Relaxed structures from a DFT study of interstitial O near the interface of amorphous Al2O3 on amorphous SiO2

They can include metastable forms and reference structures, such as a clean host or a free molecule. Learned potentials proposed many of the starting structures, and made any amorphous part.

A periodic cell (Al104O297Si70, charge +1, net moment 1 μB), relaxed in HSE06:
471
Lattice="11 11 0 -11 11 0 0 0 24.3453" pbc="T T T"
Al 1.958 9.107 0.01
Al 2.36 19.422 0.021
Al 2.506 2.867 0.084
Al -5.44 11.97 0.09
Al 5.354 12.042 0.116
Al 2.506 13.919 0.122
Si 7.002 7.395 0.218
O 2.886 17.361 0.199
O 1.029 1.925 0.295
Si -3.89 7.376 0.27
O -6.848 8.749 0.324
O 3.878 8.888 0.275
O 1.001 13.041 0.309
Si -2.253 16.138 0.343
Si -2.108 5.134 0.434
O 3.003 6.038 0.436
O 4.1 13.23 0.48
O -8.688 10.321 0.569
Al 5.993 15.79 0.596
Al -5.244 15.695 0.71
Al -0.473 2.802 0.805
O 2.346 10.704 0.814
Al -10.212 11.21 0.752
Al -0.497 13.84 0.832
Al 0.649 11.419 0.999
O -5.966 13.875 0.986
O -3.497 15.286 1.046
O -1.508 1.519 1.212
O -3.354 4.342 1.179
O -4.958 6.516 1.193
O 5.984 6.515 1.178
O 8.02 8.293 1.189
Al -1.222 18.743 1.163
Al -1.14 7.716 1.252
O -2.909 8.239 1.275
O -1.196 12.296 1.299
Al -7.226 10.076 1.546
O 1.725 8.162 1.568
O -1.573 17.005 1.576
O -1.414 5.991 1.665
Al 3.812 10.102 1.654
O -5.91 11.245 1.675
O 1.846 19.018 1.676
O 2.713 3.374 1.762
O 5.126 11.284 1.75
O 2.608 14.672 1.775
Al 2.318 6.523 1.912
Al 2.363 17.34 1.917
O 5.423 15.106 2.095
Al 4.156 13.943 2.176
O -0.026 3.554 2.354
O -0.171 14.558 2.4
O -10.39 10.874 2.528
O -0.523 8.509 2.636
Al -2.39 12.071 2.555
Al 8.514 12.293 2.58
O -5.448 15.449 2.603
O -0.541 19.5 2.554
O 5.709 8.663 2.734
Al 7.384 9.144 2.748
O -3.501 10.731 2.705
O 0.537 10.86 2.693
Al -6.812 14.326 2.722
Al 5.302 7 2.788
Al -3.601 8.996 2.849
O 7.497 10.875 2.781
Al -3.726 14.891 2.809
O 1.112 16.546 2.841
Al -5.599 6.725 2.926
Al 1.217 9.223 2.932
O -3.827 13.139 2.905
Al -0.729 16.193 2.924
Al 1.219 20.184 2.856
Al -3.874 4.115 3.021
Al -0.67 5.098 3.027
O 1.314 5.508 3.013
O -5.209 8.4 2.985
Al 1.572 3.634 3.115
O -7.934 9.884 3.144
O 7.089 13.287 3.126
O 3.614 6.64 3.189
O 3.044 9.851 3.219
Al -5.073 11.81 3.192
Al 1.47 14.713 3.17
O 3.644 17.42 3.193
Al 5.917 11.896 3.276
O -2.335 15.443 3.643
O -2.228 4.357 3.709
O 4.383 13.026 3.658
O -6.465 12.957 3.755
Al 0.323 0.879 3.948
O -4.642 5.588 3.944
O 1.609 13.035 3.896
O -1.385 1.385 3.976
O 1.647 2.039 4.017
O -1.466 12.323 4.041
O -4.689 17.128 4.029
O -2.626 8.354 4.125
O 8.287 8.395 4.052
Al 0.285 11.921 4.065
O 3.084 4.02 4.15
O -0.802 6.247 4.33
O -0.896 17.262 4.29
Al -0.869 18.994 4.295
Al -0.825 7.978 4.363
O 2.666 15.111 4.449
O 0.958 8.543 4.547
O 0.932 19.534 4.491
O -5.424 10.77 4.628
Al 2.995 5.767 4.681
Al -7.114 10.221 4.654
Al 3.829 10.32 4.708
O 5.521 10.854 4.688
Al 3.025 16.767 4.813
Al -7.793 13.23 5.025
Al 3.105 13.377 4.992
Al -1.943 16.197 5.32
Al -1.6 2.42 5.397
O -0.161 3.414 5.391
Al -1.846 5.19 5.369
O -0.195 14.245 5.446
O -10.755 10.884 5.458
O 0.214 10.905 5.547
Al -1.669 13.329 5.491
O -7.455 8.758 5.596
O -7.987 11.464 5.602
O 2.938 11.558 5.609
O 3.555 8.833 5.654
O 4.363 5.66 5.761
Al -4.777 5.93 5.774
Al -3.126 8.201 5.831
Al 7.863 8.252 5.799
O 4.407 16.7 5.827
Al -4.872 17.042 5.9
O -3 6.379 6.004
Al 1.875 8.317 5.988
O -2.706 14.651 6.011
O -3.08 17.404 5.951
Al 1.843 19.319 5.95
O -2.617 3.676 6.098
O 1.993 6.563 6.085
O -3.042 10.026 6.125
O 7.954 10.072 6.098
O 1.973 17.586 6.139
O -1.224 19.336 6.144
O -4.9 7.713 6.195
O -1.175 8.34 6.207
Al -4.513 11.02 6.201
Al 6.486 11.069 6.225
O 6.082 7.789 6.321
Al 9.671 10.47 6.43
Al -1.331 10.406 6.497
O -4.473 12.676 6.542
Al -9.407 11.128 6.591
Al 1.581 11.145 6.646
O 6.575 12.708 6.567
O -7.529 13.976 6.641
O -0.688 5.512 6.75
O 9.519 12.271 6.717
O 3.493 13.982 6.686
O -0.778 16.476 6.694
O -1.585 12.209 6.814
Al -6.292 8.508 6.892
Al -0.042 3.944 7.037
Al 4.696 8.628 6.96
Al -0.063 14.935 7.022
O -4.949 15.623 7.04
O 6.09 15.601 7.039
Al -3.949 14.176 7.139
O -5.436 10 7.234
Al 7.111 14.188 7.171
Al 4.286 4.543 7.251
O -9.326 9.493 7.341
O 5.569 10.092 7.3
Al 4.331 15.544 7.279
O 1.694 9.499 7.378
Al -1.179 6.929 7.64
Al -1.208 17.907 7.622
O 1.271 1.452 7.685
O 1.541 4.233 7.667
O 1.242 12.464 7.731
O 1.503 15.239 7.674
Al 1.824 5.946 7.826
Al 1.825 16.939 7.878
Al 2.497 2.806 8.249
O -0.875 10.468 8.223
O 10.097 10.502 8.168
Al -0.489 1.324 8.331
O 3.533 5.886 8.305
Al 2.484 13.823 8.252
O 3.533 16.86 8.331
O -0.875 3.117 8.383
Al -0.519 12.318 8.364
O -0.917 14.121 8.367
O 0.48 6.989 8.454
O -2.245 8.123 8.529
O -7.02 8.748 8.516
O 0.423 17.947 8.456
O -2.248 19.138 8.512
O 3.993 8.801 8.581
O -2.286 5.698 8.744
O -2.331 16.717 8.733
O -3.68 14.307 8.931
O -6.774 14.598 8.928
Al -8.583 9.384 9.011
Al -5.306 9.607 8.981
Al 5.711 9.655 9.04
O 7.349 14.298 8.97
O 4.24 14.605 8.978
Al 2.412 9.403 9.054
Al 8.928 9.731 9.232
Al -2.08 9.71 9.254
O -3.696 10.383 9.311
O 7.322 10.419 9.35
Al -2.062 15.064 9.334
Al -2.033 4.054 9.351
Al -3.267 6.993 9.398
Al -3.272 18.032 9.419
O -4.792 7.907 9.586
O 6.213 7.954 9.641
O -5.958 11.119 9.691
O 5.057 11.159 9.75
Al 5.815 14.641 9.848
Al -5.208 14.655 9.819
O 1.915 2.73 9.93
O -8.589 10.868 9.944
O 1.904 13.744 9.942
O 2.413 10.886 9.98
Al 3.698 5.367 10.118
O 1.758 5.458 10.144
Al 3.702 16.325 10.125
O 1.735 16.461 10.138
O -0.174 1.041 10.168
Al 0.683 6.883 10.237
O -0.185 12.048 10.19
Al 0.647 17.88 10.245
O 1.881 8.223 10.325
O 1.867 19.208 10.285
O -5.416 16.303 10.361
O 5.595 16.284 10.386
Al -4.351 11.645 10.494
Al 6.667 11.666 10.561
O 9.532 9.884 10.833
Al -9.428 12.243 10.811
Al 1.564 12.259 10.827
O -1.26 4.15 10.901
O -1.501 9.885 10.859
O -2.727 12.235 10.885
O -1.246 15.185 10.869
O 8.293 12.232 10.961
O -3.239 6.722 11.121
O 3.991 6.886 11.113
O -0.703 7.249 11.14
Al -6.986 10.832 11.085
Al 4.015 10.856 11.128
O -5.105 13.409 11.083
O 5.92 13.42 11.134
O -3.246 17.751 11.143
O 3.98 17.867 11.088
Al -5.165 6.966 11.181
Al 5.843 6.983 11.227
Si -1.373 11.433 11.209
Si 9.657 11.426 11.215
O -0.717 18.266 11.179
Al 1.528 3.962 11.268
Al 1.496 14.972 11.268
Si 2.928 7.999 11.631
Si 2.915 18.982 11.593
O 3.33 4.161 11.658
O 3.297 15.163 11.681
O -7.33 9.323 11.831
O 3.683 9.34 11.87
O -5.207 10.919 11.917
O 5.792 10.932 11.972
O -7.925 11.979 12.046
Si -1.957 7.066 12.117
O 3.062 11.999 12.076
O 0.946 2.384 12.18
O 0.918 13.386 12.194
O -3.421 14.976 12.196
Si -1.975 18.088 12.156
O -3.423 3.988 12.303
Si -1.84 4.289 12.405
Si -1.847 15.305 12.37
O 0.922 4.979 12.577
Si -4.569 13.953 12.576
Si 6.416 13.969 12.64
O 0.88 15.989 12.572
O -5.016 7.797 12.71
O 10.216 11.632 12.716
O -0.852 11.652 12.719
O 1.985 18.387 12.747
O 2.004 7.392 12.781
O 5.99 7.754 12.802
O -1.73 5.761 13.034
O -1.771 16.759 13.042
O -2.438 8.251 13.093
O -2.456 19.251 13.162
Si -0.195 2.024 13.316
Si 3.715 4.03 13.256
Si -0.24 13.031 13.314
O -5.684 14.863 13.311
O 5.277 14.875 13.342
Si 3.676 15.033 13.281
O -1.255 3.204 13.413
O -1.288 14.222 13.394
Si -4.911 11.235 13.477
Si 6.059 11.247 13.537
O -4.143 12.679 13.477
Si 1.623 17.003 13.55
Si 1.661 5.99 13.559
O 6.819 12.694 13.552
Si -3.94 8.399 13.731
Si -7.755 12.108 13.678
Si 3.206 12.115 13.711
Si 7.046 8.403 13.824
O 3.092 5.313 14.019
O -7.879 13.693 13.972
O 3.084 13.7 14.008
O 3.043 16.32 14.033
O -4.122 9.995 14.09
O 6.849 10.007 14.148
O -6.345 11.505 14.164
O 4.611 11.502 14.205
O -8.86 11.211 14.419
O 2.081 11.214 14.421
O 0.72 6.407 14.774
O 0.671 17.438 14.752
O 0.205 1.779 14.851
O 0.133 12.769 14.852
O -4.009 7.618 15.14
O 6.99 7.713 15.284
Si 1.011 11.624 15.568
Si -9.904 11.651 15.577
O 0.158 10.377 16.081
O 0.244 21.41 16.102
Si 0.019 6.501 16.204
Si 0.033 17.513 16.215
O -1.152 5.399 16.403
O -0.624 7.967 16.443
O -1.168 16.443 16.432
O -0.532 18.996 16.516
Si -4.128 7.763 16.733
O 1.797 12.248 16.804
O -9.087 12.293 16.793
Si 6.87 7.815 16.888
O -3.886 9.356 17.07
O -5.569 7.212 17.207
Si -0.338 9.347 17.225
O 1.158 6.237 17.301
O 5.414 7.284 17.345
O 7.148 9.382 17.333
O 1.213 17.205 17.254
Si -0.215 20.386 17.263
O -3.171 6.683 17.457
O 8.201 12.14 17.547
O -2.895 12.157 17.543
O -3.182 17.687 17.555
O 1.708 3.688 17.746
Si -2.142 5.474 17.689
O 1.768 14.673 17.697
Si -2.135 16.485 17.739
O -2.782 3.969 17.868
O -7.754 8.237 17.88
Si -3.111 10.53 17.913
O -2.79 14.977 17.922
O 3.19 8.294 17.954
O -1.612 9.953 17.998
Si 1.917 2.151 18.141
O 9.52 9.957 18.057
Si 8.039 10.556 18.067
Si 1.948 13.141 18.112
Si 1.927 16.177 18.245
Si 1.865 5.198 18.291
O 3.419 5.653 18.308
Si -6.734 7.04 18.272
O 3.486 16.612 18.267
Si 4.201 7.087 18.36
O 0.72 9.085 18.399
O 0.883 20.205 18.42
Si 8.053 13.482 18.515
Si -2.902 13.473 18.559
O 3.419 12.892 18.735
O -7.663 12.982 18.901
O -1.276 6.009 18.957
Si -8.639 9.014 18.972
Si 2.186 8.979 19.009
O -1.218 17.006 18.978
O 0.802 1.525 19.166
O 6.576 13.252 19.166
O -7.963 10.428 19.281
O -3.982 10.606 19.276
O 0.896 12.629 19.255
O 2.667 10.457 19.369
O -4.261 13.238 19.438
O 7.421 10.766 19.56
O 1.089 5.218 19.724
O -1.706 13.384 19.67
O 1.18 16.219 19.688
O -1.899 2.405 19.774
O -6.242 7.221 19.825
O 4.644 7.231 19.923
Si 3.461 11.746 19.879
Si -7.569 11.799 20.005
O 4.953 11.309 20.128
Si 6.423 11.927 20.106
Si -4.541 11.819 20.188
Si -0.372 5.691 20.259
O 2.239 8.05 20.336
Si -0.268 16.699 20.251
O 2.388 19.107 20.318
O -6.089 11.708 20.561
Si 0.8 1.319 20.788
Si 1.018 12.359 20.858
Si -7.289 7.506 21.036
O -1.316 4.657 21.057
Si 3.572 7.534 21.113
Si -1.318 14.049 21.104
O -1.147 15.619 21.051
Si -1.375 3.077 21.162
O -8.638 12.103 21.204
O 2.623 12.334 21.168
O -0.105 0.123 21.36
O -0.109 6.806 21.368
O 0.011 17.807 21.357
O 0.156 2.632 21.452
O 0.434 10.981 21.467
O -3.808 11.636 21.593
O 6.651 12.369 21.614
O 0.125 13.481 21.588
O 3.402 17.205 21.924
O -6.648 8.622 22.015
O 4.193 8.748 21.981
O 3.309 6.263 22.051
O -1.098 19.921 22.113
O -1.013 9.007 22.192
O -2.481 13.766 22.188
O -2.305 2.685 22.415
Si -0.004 7.788 22.612
Si 10.037 10.45 22.569
Si 0.008 18.832 22.588
Si -0.519 10.447 22.656
O 8.576 11.097 22.771
Si -2.994 12.349 22.761
Si 7.72 12.459 22.799
O 1.507 8.277 22.922
O 1.503 19.354 22.902
O -1.693 11.45 23.029
O 2.475 4.051 23.226
Si -5.934 9.143 23.331
Si 4.875 9.206 23.336
O 2.48 15.101 23.254
Si 3.439 16.38 23.306
Si 3.429 5.342 23.369
O -5.816 10.706 23.36
O 5.093 10.768 23.365
O -4.538 8.341 23.544
O 6.245 8.353 23.564
O -6.013 15.927 23.562
O 4.961 15.911 23.613
O -3.081 17.256 23.834
O -3.023 6.189 23.904
O -0.563 7.303 24.049
O -0.51 18.302 24.029
O -0.257 21.438 24.01
O 0.233 10.215 24.115
O -3.851 12.52 24.104
O -1.027 4.152 24.207
O 6.891 12.752 24.152
O -1.195 15.079 24.195
O -6.767 13.199 24.316

A periodic cell (Al104O297Si70), relaxed in HSE06:
471
Lattice="11 11 0 -11 11 0 0 0 24.3453" pbc="T T T"
Al 2.154 8.847 0.049
Al 2.365 19.463 0.033
Al 2.453 2.879 0.06
Al -5.449 12.026 0.135
Al 5.359 12.044 0.101
Al 2.48 13.919 0.115
O 2.897 17.369 0.219
O 0.98 1.94 0.271
Si -3.894 7.409 0.266
Si 7.016 7.42 0.283
O -6.843 8.796 0.333
O 3.973 8.902 0.305
O 0.976 13.041 0.3
Si -2.122 5.156 0.43
O 2.959 6.147 0.381
O 4.067 13.19 0.478
Si -2.262 16.184 0.462
O -8.695 10.345 0.572
Al 5.981 15.825 0.605
O 2.185 10.548 0.683
Al -10.227 11.229 0.745
Al -5.23 15.7 0.7
Al -0.518 2.8 0.814
Al -0.503 13.892 0.836
Al 0.512 11.383 0.866
O -6.028 13.801 0.915
O -3.368 4.361 1.164
O -4.95 6.546 1.201
O 5.984 6.534 1.188
Al -1.163 7.761 1.227
O 9.461 12.497 1.207
O -3.501 15.374 1.202
Al -1.223 18.783 1.223
O -2.924 8.308 1.251
O 8.022 8.317 1.26
O -1.296 12.401 1.263
O -1.436 6.033 1.645
O 1.789 8.114 1.637
Al -7.227 10.119 1.559
Al 3.7 10.199 1.595
O 2.648 3.387 1.74
O -5.926 11.286 1.71
O 5.105 11.252 1.723
O -1.547 17.06 1.668
O 1.87 19.045 1.687
O 2.618 14.688 1.754
Al 2.383 17.372 1.935
Al 2.378 6.474 1.963
O 5.422 15.098 2.084
Al 4.151 13.945 2.164
O -0.081 3.535 2.367
O -0.111 14.594 2.396
O -5.639 15.509 2.446
O -10.388 10.91 2.519
Al -2.48 12.28 2.547
O -0.513 8.53 2.605
O 0.5 10.895 2.609
Al 8.496 12.253 2.584
O -0.503 19.553 2.577
O -3.526 10.87 2.717
Al -6.871 14.316 2.662
Al -3.598 9.119 2.832
O 7.458 10.839 2.791
O 1.251 5.494 2.935
Al -5.572 6.787 2.935
Al 7.367 9.086 2.851
Al 1.198 9.259 2.897
O 1.172 16.569 2.91
Al 1.242 20.224 2.858
Al -3.881 4.115 3.01
Al -0.674 5.131 2.993
Al 5.447 6.71 2.952
O 5.797 8.412 3.008
O -5.188 8.464 2.976
O -3.909 13.332 3.029
Al -0.688 16.207 2.983
Al 1.526 3.65 3.117
O 7.082 13.276 3.106
Al -3.848 15.208 3.084
O 3.654 6.562 3.245
O -7.937 9.926 3.153
O 3.016 9.937 3.18
Al -5.09 11.918 3.226
Al 1.507 14.715 3.167
O 3.677 17.457 3.192
Al 5.908 11.88 3.26
O 4.388 13.006 3.63
O -2.243 4.388 3.685
O -2.205 15.403 3.722
O -6.521 12.998 3.754
Al 0.313 0.895 3.948
O -4.65 5.607 3.931
O 1.636 13.028 3.869
O 1.626 2.057 4.018
Al 0.267 11.952 3.999
O -1.474 12.385 4.005
O 9.594 12.372 3.98
O -2.619 8.419 4.091
O 8.38 8.424 4.108
O -4.473 16.742 4.079
O 3.03 4.039 4.168
O -0.812 6.268 4.312
Al -0.824 8 4.337
O -0.847 17.313 4.331
Al -0.817 19.045 4.322
O 2.725 15.098 4.43
O 0.957 8.568 4.522
O 0.978 19.573 4.491
O -5.43 10.832 4.643
Al -7.115 10.276 4.66
Al 3.838 10.312 4.682
O 5.521 10.862 4.685
Al 3.072 5.755 4.751
Al 3.029 16.773 4.783
Al -7.822 13.282 5.031
Al 3.12 13.361 4.982
Al -1.857 5.196 5.342
Al -1.608 2.406 5.406
O -0.179 3.413 5.393
Al -1.881 16.238 5.356
O -10.739 10.907 5.458
O 0.204 10.927 5.497
Al -1.646 13.372 5.463
O -0.117 14.191 5.471
O -7.443 8.803 5.598
O 3.561 8.822 5.612
O -7.985 11.511 5.617
O 2.951 11.551 5.597
O 4.426 5.694 5.82
Al -4.784 5.944 5.763
Al -3.125 8.221 5.798
Al 7.908 8.274 5.83
O 4.401 16.715 5.822
Al -4.745 16.994 5.851
O -3.007 6.395 5.976
Al 1.882 8.32 5.955
Al 1.862 19.342 5.952
O -2.639 3.671 6.07
O 2.01 6.567 6.092
O -3.045 10.044 6.114
O 7.965 10.086 6.124
O -2.645 14.691 6.073
O 1.985 17.604 6.112
O -4.9 7.733 6.177
O 6.127 7.76 6.229
O -1.184 8.346 6.188
Al -4.507 11.051 6.205
Al 6.488 11.064 6.226
O -2.915 17.466 6.16
O -1.147 19.426 6.164
Al 9.701 10.441 6.435
Al -1.336 10.438 6.462
Al -9.4 11.149 6.595
Al 1.572 11.15 6.605
O -4.457 12.701 6.567
O 6.561 12.699 6.601
O -0.712 5.517 6.736
O 9.525 12.26 6.722
O -7.526 14.022 6.653
O 3.509 13.974 6.679
O -0.675 16.449 6.705
O -1.581 12.232 6.791
Al -6.28 8.539 6.883
Al 4.728 8.568 6.891
Al -0.058 3.954 7.033
Al -0.021 14.891 7.039
O 6.085 15.613 7.031
O -4.892 15.631 7.077
O -5.42 10.021 7.244
Al -3.9 14.183 7.17
Al 7.1 14.194 7.164
Al 4.34 4.566 7.278
O -9.31 9.512 7.346
O 1.692 9.502 7.343
O 5.582 10.04 7.268
Al 4.322 15.558 7.269
Al -1.19 6.939 7.623
Al -1.25 17.864 7.588
O 1.274 1.468 7.694
O 1.515 4.245 7.679
O 1.254 12.453 7.722
O 1.539 15.231 7.689
Al 1.828 5.951 7.829
Al 1.808 16.948 7.824
Al 2.496 2.831 8.246
O -0.88 10.474 8.194
O 10.11 10.505 8.179
Al -0.493 1.327 8.326
O 3.526 5.869 8.333
Al -0.508 12.308 8.35
Al 2.511 13.813 8.252
O 3.512 16.875 8.328
O -0.89 3.121 8.377
O -0.885 14.104 8.394
O 0.422 17.947 8.444
O 0.468 6.983 8.453
O -2.25 8.129 8.526
O -7.005 8.757 8.515
O 3.998 8.754 8.521
O -2.247 19.12 8.506
O -2.294 5.71 8.753
O -2.289 16.691 8.768
O -6.752 14.596 8.945
Al -8.575 9.383 9.011
Al 2.429 9.385 9.011
Al -5.299 9.617 8.987
Al 5.71 9.612 9.004
O -3.65 14.292 8.967
O 7.347 14.316 8.963
O 4.243 14.62 8.97
Al -2.079 9.719 9.233
Al 8.934 9.714 9.216
Al -2.035 4.063 9.348
O -3.69 10.4 9.312
O 7.319 10.386 9.328
Al -3.267 7.008 9.415
Al -2.029 15.042 9.36
Al -3.254 18.009 9.419
O -4.786 7.93 9.625
O 6.219 7.921 9.63
O -5.953 11.12 9.71
O 5.054 11.116 9.72
Al -5.188 14.648 9.833
Al 5.815 14.656 9.841
O 1.92 2.738 9.933
O 1.922 13.727 9.941
O -8.583 10.862 9.955
O 2.422 10.859 9.961
Al 3.699 5.349 10.134
Al 3.695 16.341 10.12
O -0.17 1.043 10.165
O 1.747 5.459 10.17
Al 0.676 6.886 10.237
O -0.177 12.025 10.183
O 1.737 16.455 10.177
Al 0.652 17.875 10.22
O 1.891 8.216 10.304
O 1.876 19.205 10.289
O -5.408 16.288 10.386
O 5.599 16.298 10.389
Al -4.343 11.645 10.512
Al 6.665 11.641 10.521
O -1.499 9.871 10.843
O 9.529 9.874 10.821
Al -9.424 12.244 10.802
Al 1.573 12.238 10.811
O -1.236 4.159 10.892
O -2.718 12.224 10.914
O 8.289 12.221 10.916
O -1.229 15.154 10.901
O -3.232 6.744 11.142
O 3.997 6.877 11.115
Al -6.986 10.825 11.096
Al 4.018 10.829 11.104
O -5.093 13.407 11.104
O 5.916 13.407 11.106
O -3.231 17.738 11.147
O 3.99 17.872 11.108
Al -5.156 6.973 11.22
Al 5.851 6.968 11.222
O -0.692 7.252 11.174
Si -1.363 11.416 11.208
Si 9.651 11.419 11.192
O -0.697 18.25 11.184
Al 1.514 3.96 11.274
Al 1.512 14.957 11.277
Si 2.925 7.988 11.618
Si 2.912 18.978 11.605
O 3.32 4.157 11.672
O 3.319 15.153 11.674
O -7.334 9.321 11.854
O 3.679 9.328 11.874
O -5.202 10.913 11.934
O 5.801 10.916 11.943
O -7.915 11.988 12.044
O 3.081 11.987 12.05
Si -1.953 7.071 12.145
O 0.94 2.368 12.182
O 0.93 13.359 12.189
O -3.413 14.975 12.238
Si -1.956 18.07 12.155
O -3.412 3.974 12.25
Si -1.833 4.286 12.39
Si -1.833 15.286 12.396
O 0.909 4.953 12.603
Si -4.57 13.957 12.598
Si 6.431 13.953 12.604
O 0.91 15.942 12.615
O -0.834 11.624 12.718
O 10.187 11.625 12.701
O 1.994 7.375 12.762
O -4.995 7.757 12.79
O 6.002 7.75 12.792
O 1.989 18.37 12.761
O -1.742 5.749 13.043
O -2.429 8.238 13.149
O -1.747 16.747 13.052
O -2.438 19.236 13.159
Si -0.213 2.008 13.305
Si 3.705 4.027 13.269
Si -0.224 13.006 13.312
O -5.693 14.865 13.325
O 5.305 14.857 13.329
Si 3.703 15.023 13.269
O -1.265 3.195 13.403
O -1.276 14.194 13.412
Si -4.917 11.238 13.493
Si 6.078 11.236 13.504
O -4.154 12.682 13.504
O 6.844 12.68 13.514
Si 1.65 5.983 13.561
Si 1.654 16.978 13.563
Si -7.763 12.106 13.677
Si 3.228 12.104 13.683
Si -3.927 8.403 13.799
Si 7.062 8.398 13.808
O 3.081 5.312 14.031
O -7.888 13.688 13.984
O 3.106 13.687 13.987
O 3.088 16.312 14.031
O -4.118 10.008 14.113
O 6.872 10.003 14.123
O -6.356 11.498 14.173
O 4.635 11.495 14.18
O -8.877 11.2 14.393
O 2.105 11.196 14.39
O 0.172 1.747 14.842
O 0.704 6.414 14.771
O 0.152 12.743 14.85
O 0.718 17.402 14.784
O -3.976 7.725 15.265
O 6.997 7.716 15.272
Si -9.923 11.623 15.555
Si 1.074 11.633 15.562
O 0.246 21.374 16.093
Si 0.017 6.52 16.207
O 0.252 10.402 16.153
Si 0.038 17.506 16.223
O -1.176 5.447 16.433
O -0.601 7.999 16.437
O -1.15 16.43 16.458
O -0.585 18.981 16.453
O 1.922 12.325 16.723
O -9.107 12.27 16.765
Si -4.129 7.823 16.863
Si 6.868 7.817 16.873
Si -0.27 20.353 17.231
O 1.167 6.234 17.29
O -5.575 7.226 17.273
O 5.428 7.233 17.317
O -3.924 9.399 17.323
Si -0.298 9.355 17.253
O 7.099 9.395 17.319
O 1.189 17.244 17.31
O 8.172 12.168 17.544
O -3.158 17.72 17.549
O -3.166 6.729 17.562
O -2.846 12.17 17.574
O 1.676 3.677 17.664
Si -2.128 5.518 17.749
O 1.725 14.703 17.719
Si -2.122 16.511 17.758
O -2.767 4.006 17.922
O -7.792 8.231 17.891
O 3.175 8.18 17.902
O -2.763 15.003 17.928
O -1.564 9.963 18.028
O 9.471 9.967 18.004
Si 7.994 10.576 18.045
Si 1.885 2.151 18.096
Si -3.043 10.58 18.068
Si 1.938 13.161 18.08
Si 1.869 5.165 18.251
O 3.438 5.578 18.278
Si 4.215 7.012 18.327
Si -6.763 7.054 18.317
Si 1.886 16.197 18.297
O 3.45 16.627 18.335
O 0.733 9.028 18.434
O 0.778 20.079 18.412
Si 8.041 13.503 18.53
Si -2.944 13.51 18.556
O 3.372 12.955 18.802
O -7.694 12.992 18.854
O -1.221 6.05 18.992
Si 2.232 8.944 18.954
Si -8.733 8.982 18.955
O -1.241 17.036 19.02
O 0.771 1.557 19.138
O 2.776 10.432 19.122
O 0.835 12.537 19.115
O -8.173 10.456 19.179
O -4.422 13.317 19.219
O 6.555 13.279 19.165
O -3.715 10.789 19.542
O 7.369 10.782 19.536
O 1.118 5.16 19.695
O 1.121 16.211 19.731
O -1.919 2.381 19.791
Si 3.419 11.707 19.834
O -1.867 13.387 19.787
O 4.663 7.188 19.887
O -6.273 7.271 19.863
Si -7.624 11.765 19.91
Si 6.395 11.955 20.106
O 4.918 11.356 20.169
Si -4.614 12.002 20.162
Si -0.315 5.662 20.28
O 2.313 8.122 20.345
O -6.122 11.505 20.313
Si -0.325 16.688 20.311
O 2.347 19.129 20.332
Si 0.9 12.322 20.735
Si 0.799 1.324 20.759
O -1.318 4.644 21.032
Si 3.626 7.528 21.097
Si -7.326 7.557 21.07
O 2.47 12.088 21.112
O -1.27 15.627 21.081
Si -1.372 3.067 21.165
O -8.633 12.102 21.154
Si -1.272 14.043 21.157
O -0.111 0.126 21.318
O 0 11.134 21.325
O 0.163 2.631 21.444
O 0.054 6.68 21.448
O 0.286 13.655 21.383
O -0.009 17.758 21.443
O 6.66 12.395 21.607
O -4.248 12.423 21.652
O 3.312 6.264 22.024
O -6.703 8.698 22.034
O 4.285 8.696 21.997
O -0.973 8.891 21.998
O 3.397 17.245 21.952
O -1.077 19.921 22.091
O -2.286 2.678 22.43
O -2.091 13.547 22.448
Si -0.855 10.404 22.497
Si 10.044 10.453 22.539
Si 0.045 7.79 22.594
O -2.352 10.966 22.641
Si 0.005 18.837 22.628
O 8.574 11.087 22.735
Si -3.127 12.361 22.787
Si 7.729 12.454 22.795
O 1.528 8.345 22.913
O 1.511 19.351 22.913
O 2.438 4.094 23.234
Si -5.929 9.18 23.337
Si 4.952 9.217 23.338
O 5.087 10.789 23.331
O 2.489 15.11 23.253
Si 3.436 16.396 23.321
Si 3.413 5.367 23.366
O -5.715 10.73 23.384
O -4.57 8.31 23.505
O 6.327 8.406 23.597
O -6.039 15.932 23.57
O 4.961 15.922 23.613
O -3.013 6.229 23.902
O -3.054 17.288 23.901
O -0.527 7.378 24.047
O -0.182 10.417 23.961
O -0.246 21.464 23.974
O 6.898 12.739 24.148
O -0.509 18.374 24.086
O -1.045 4.164 24.214
O -3.834 12.559 24.213
O -6.874 13.133 24.26
O -1.185 15.18 24.26
